DFT results

We ran r²SCAN on intermetallic Y2Pd15Ag2 in R-3m and found that its Bader partial charge averaged over Y sites is 1.91 e, its Bader partial charge averaged over Pd sites is -0.27 e and its Bader partial charge averaged over Ag sites is 0.11 e.
When La2GeSi3 in Imm2 is calculated with r²SCAN, the Bader partial charge averaged over La sites is 1.44 e, the Bader partial charge averaged over Ge sites is -0.88 e and the Bader partial charge averaged over Si sites is -0.67 e.